Computed values

Ag1 Au2 Cu2 (C2/c) by r2SCAN meta-GGA -> shortest distance from Ag to its first shell of neighbours 2.683 Å, longest distance from Ag to its first shell of neighbours 2.860 Å